Computed values

| Formula | Case | Functional | Remark | Result |
|---|---|---|---|---|
| low-temperature quartz SiO₂(0001) with 9.7 F per nm² | etch step (*O)2SiF2 + F(g) → (*O)SiF3 + *O• (F• breaking the Si-O back bond, from the Si side), surface unit cell of 1.44 nm² | HSE06-D3(BJ)//r²SCAN+rVV10 with a CCSD(T) cluster correction | this method missed its lab check on barriers; semilocal DFT tends to lower or remove radicals' barriers | intrinsic activation energy (relative to the adsorbed reactant) 1.26 eV; ΔE_TS (relative to the separated reactants) 1.22 eV; energy barrier for the back reaction 1.59 eV |
| hydroxylated α-Al2O3(0001), with 15.3 bridging OH per nm² | reaction Co(CO)3(NO) → Co(CO)2(NO)* + CO (neutral ligand's displacement), 1.37 nm² cell | HSE06-D3(BJ)//r²SCAN+rVV10 | not checked against measurements; its electronic state is in doubt | activation barrier from the adsorbed state 1.30 eV; energy of the transition state above the separated reactants 0.74 eV; energy barrier of the reverse surface reaction, from adsorbed products 0.72 eV; effective energy barrier including the desorption step (largest climb from any state to any later state) 1.30 eV |